DFT results

compound & symmetry & theory & result \\
\hline
cubic TiGeF₆ & Fm3̄m & r2SCAN+U shifted to the HSE06 gap & photon energy hν at the 10 per micron onset of direct absorption 5.65 eV; linear absorption coefficient (direct transitions, 589 nm) 0.00 per μm; ideal solar cell efficiency for a 0.5 μm thick absorber with direct absorption only 0.0 % \\
cubic MnO₂ (manganese oxide) & Fd3̄m & r2SCAN+U shifted to the HSE06 gap & photon energy hν at the 10 per micron onset of direct absorption 3.58 eV; linear absorption coefficient (direct transitions, 589 nm) 0.00 per μm; ideal solar cell efficiency for a 0.5 μm thick absorber with direct absorption only 2.0 % \\
cubic Cs₂KAmBr₆ (cesium potassium americium bromide) & Fm3̄m & r2SCAN+rVV10 shifted to the HSE06 gap & photon energy hν at the 10 per micron onset of direct absorption 5.45 eV; linear absorption coefficient (direct transitions, 589 nm) 0.00 per μm; ideal solar cell efficiency for a 0.5 μm thick absorber with direct absorption only 2.6 % \\
cubic Rb₂NaScCl₆ (rubidium sodium scandium chloride) & Fm3̄m & r2SCAN+rVV10 shifted to the HSE06 gap & photon energy hν at the 10 per micron onset of direct absorption 5.89 eV; linear absorption coefficient (direct transitions, 589 nm) 0.00 per μm; ideal solar cell efficiency for a 0.5 μm thick absorber with direct absorption only 0.0 % \\
K2S & Fm-3m & r2SCAN+rVV10 shifted to the HSE06 gap & photon energy hν at the 10 per micron onset of direct absorption 4.10 eV; linear absorption coefficient (direct transitions, 589 nm) 0.00 per μm; ideal solar cell efficiency for a 0.5 μm thick absorber with direct absorption only 0.9 % \\
B1 MgSe & - & r2SCAN shifted to the HSE06 gap & photon energy hν at the 10 per micron onset of direct absorption 4.39 eV; linear absorption coefficient (direct transitions, 589 nm) 0.00 per μm; ideal solar cell efficiency for a 0.5 μm thick absorber with direct absorption only 0.7 % \\
cubic perovskite PbZrO₃ & - & r2SCAN shifted to the HSE06 gap + SOC & photon energy hν at the 10 per micron onset of direct absorption 3.68 eV; linear absorption coefficient (direct transitions, 589 nm) 0.00 per μm; ideal solar cell efficiency for a 0.5 μm thick absorber with direct absorption only 3.5 % \\
NaSrAlH6 & F-43m & r2SCAN shifted to the HSE06 gap & photon energy hν at the 10 per micron onset of direct absorption 5.32 eV; linear absorption coefficient (direct transitions, 589 nm) 0.00 per μm; ideal solar cell efficiency for a 0.5 μm thick absorber with direct absorption only 0.0 % \\
orthorhombic PbOs₂O₂Cl₆ & Immm & r2SCAN+rVV10 shifted to the HSE06 gap & photon energy hν at the 10 per micron onset of direct absorption 1.98 eV; ideal solar cell efficiency for a 0.5 μm thick absorber with direct absorption only 23.3 % \\
CdRh2O4 & Fd-3m & r2SCAN shifted to the HSE06 gap & photon energy hν at the 10 per micron onset of direct absorption 3.00 eV; linear absorption coefficient (direct transitions, 589 nm) 0.00 per μm; ideal solar cell efficiency for a 0.5 μm thick absorber with direct absorption only 5.9 % \\
cubic Y₃Ga₃Cr₂O₁₂ (yttrium gallium chromium oxide) & Ia3̄d & r2SCAN+U shifted to the HSE06 gap & photon energy hν at the 10 per micron onset of direct absorption 6.27 eV; linear absorption coefficient (direct transitions, 589 nm) 0.00 per μm; ideal solar cell efficiency for a 0.5 μm thick absorber with direct absorption only 0.0 % \\
cubic Sr₂BiNbO₆ (strontium bismuth niobium oxide) & Pn3̄ & r2SCAN shifted to the HSE06 gap & photon energy hν at the 10 per micron onset of direct absorption 3.56 eV; linear absorption coefficient (direct transitions, 589 nm) 0.00 per μm; ideal solar cell efficiency for a 0.5 μm thick absorber with direct absorption only 2.5 % \\
K2UTiO6 & Fm-3m & r2SCAN shifted to the HSE06 gap & photon energy hν at the 10 per micron onset of direct absorption 4.11 eV; linear absorption coefficient (direct transitions, 589 nm) 0.00 per μm; ideal solar cell efficiency for a 0.5 μm thick absorber with direct absorption only 0.1 % \\
cubic SrReF₆ (strontium rhenium fluoride) & Fm3̄m & r2SCAN shifted to the HSE06 gap & photon energy hν at the 10 per micron onset of direct absorption 8.47 eV; linear absorption coefficient (direct transitions, 589 nm) 0.00 per μm; ideal solar cell efficiency for a 0.5 μm thick absorber with direct absorption only 0.0 % \\
vacancy-ordered double perovskite K₂SnCl₆ & Fm3̄m & r2SCAN+rVV10 shifted to the HSE06 gap & photon energy hν at the 10 per micron onset of direct absorption 5.05 eV; linear absorption coefficient (direct transitions, 589 nm) 0.00 per μm; ideal solar cell efficiency for a 0.5 μm thick absorber with direct absorption only 0.0 % \\
cubic RbMgVO₄ (rubidium magnesium vanadium oxide) & F4̄3m & r2SCAN shifted to the HSE06 gap & photon energy hν at the 10 per micron onset of direct absorption 5.53 eV; linear absorption coefficient (direct transitions, 589 nm) 0.00 per μm; ideal solar cell efficiency for a 0.5 μm thick absorber with direct absorption only 0.0 % \\
cubic CsLa₃F₁₀ (cesium lanthanum fluoride) & Fm3̄m & r2SCAN shifted to the HSE06 gap & photon energy hν at the 10 per micron onset of direct absorption 9.30 eV; linear absorption coefficient (direct transitions, 589 nm) 0.00 per μm; ideal solar cell efficiency for a 0.5 μm thick absorber with direct absorption only 0.0 % \\
cubic PtP₄F₁₂ & I4̄3m & r2SCAN+rVV10 shifted to the HSE06 gap & photon energy hν at the 10 per micron onset of direct absorption 6.42 eV; linear absorption coefficient (direct transitions, 589 nm) 0.00 per μm; ideal solar cell efficiency for a 0.5 μm thick absorber with direct absorption only 0.0 % \\
cubic ZnSO₄ & F4̄3m & r2SCAN shifted to the HSE06 gap & photon energy hν at the 10 per micron onset of direct absorption 7.98 eV; linear absorption coefficient (direct transitions, 589 nm) 0.00 per μm; ideal solar cell efficiency for a 0.5 μm thick absorber with direct absorption only 0.0 % \\
Co₃Al₂Si₃O₁₂ garnet & - & r2SCAN+U shifted to the HSE06 gap & photon energy hν at the 10 per micron onset of direct absorption 5.24 eV; linear absorption coefficient (direct transitions, 589 nm) 0.00 per μm; ideal solar cell efficiency for a 0.5 μm thick absorber with direct absorption only 0.0 % \\
Na4BrCl3 & Pm-3m & r2SCAN shifted to the HSE06 gap & photon energy hν at the 10 per micron onset of direct absorption 6.87 eV; linear absorption coefficient (direct transitions, 589 nm) 0.00 per μm; ideal solar cell efficiency for a 0.5 μm thick absorber with direct absorption only 0.0 % \\
cubic NaBrO₃ & P2₁3 & r2SCAN shifted to the HSE06 gap & photon energy hν at the 10 per micron onset of direct absorption 6.35 eV; linear absorption coefficient (direct transitions, 589 nm) 0.00 per μm; ideal solar cell efficiency for a 0.5 μm thick absorber with direct absorption only 0.0 % \\
YF3 & Pm-3m & r2SCAN shifted to the HSE06 gap & photon energy hν at the 10 per micron onset of direct absorption 10.50 eV; linear absorption coefficient (direct transitions, 589 nm) 0.00 per μm; ideal solar cell efficiency for a 0.5 μm thick absorber with direct absorption only 0.0 % \\
Mg3CdSe4 & P-43m & r2SCAN+rVV10 shifted to the HSE06 gap & photon energy hν at the 10 per micron onset of direct absorption 4.11 eV; linear absorption coefficient (direct transitions, 589 nm) 0.00 per μm; ideal solar cell efficiency for a 0.5 μm thick absorber with direct absorption only 3.9 % \\
cubic Fr₂NaTmCl₆ (francium sodium thulium chloride) & Fm3̄m & r2SCAN+rVV10 shifted to the HSE06 gap & photon energy hν at the 10 per micron onset of direct absorption 7.04 eV; linear absorption coefficient (direct transitions, 589 nm) 0.00 per μm; ideal solar cell efficiency for a 0.5 μm thick absorber with direct absorption only 0.0 % \\
cubic K₂HfWO₆ (potassium hafnium tungsten oxide) & Fm3̄m & r2SCAN shifted to the HSE06 gap & photon energy hν at the 10 per micron onset of direct absorption 4.22 eV; linear absorption coefficient (direct transitions, 589 nm) 0.00 per μm; ideal solar cell efficiency for a 0.5 μm thick absorber with direct absorption only 0.1 % \\
monoclinic Ag₃MnF₇ (silver manganese fluoride) & Cm & r2SCAN+U shifted to the HSE06 gap & photon energy hν at the 10 per micron onset of direct absorption 1.10 eV; ideal solar cell efficiency for a 0.5 μm thick absorber with direct absorption only 30.1 % \\
cubic MgZnIn₂F₆ (magnesium zinc indium fluoride) & Fm3̄m & r2SCAN shifted to the HSE06 gap & photon energy hν at the 10 per micron onset of direct absorption 3.98 eV; linear absorption coefficient (direct transitions, 589 nm) 0.00 per μm; ideal solar cell efficiency for a 0.5 μm thick absorber with direct absorption only 0.1 % \\
Ca₃In₂Ge₃O₁₂ garnet & - & r2SCAN shifted to the HSE06 gap & photon energy hν at the 10 per micron onset of direct absorption 5.56 eV; linear absorption coefficient (direct transitions, 589 nm) 0.00 per μm; ideal solar cell efficiency for a 0.5 μm thick absorber with direct absorption only 0.0 % \\
rhombohedral Fr₂RbVF₆ (francium rubidium vanadium fluoride) & R3̄m & r2SCAN+U shifted to the HSE06 gap & photon energy hν at the 10 per micron onset of direct absorption 7.49 eV; linear absorption coefficient (direct transitions, 589 nm) 0.00 per μm; ideal solar cell efficiency for a 0.5 μm thick absorber with direct absorption only 0.1 % \\
cubic K₄CuNi₃F₁₂ (potassium copper nickel fluoride) & Im3̄m & r2SCAN+U shifted to the HSE06 gap & photon energy hν at the 10 per micron onset of direct absorption 6.24 eV; linear absorption coefficient (direct transitions, 589 nm) 0.00 per μm; ideal solar cell efficiency for a 0.5 μm thick absorber with direct absorption only 0.0 % \\
cubic Fr₂KCrCl₆ (francium potassium chromium chloride) & Fm3̄m & r2SCAN+U+rVV10 shifted to the HSE06 gap & photon energy hν at the 10 per micron onset of direct absorption 4.74 eV; linear absorption coefficient (direct transitions, 589 nm) 0.00 per μm; ideal solar cell efficiency for a 0.5 μm thick absorber with direct absorption only 0.0 % \\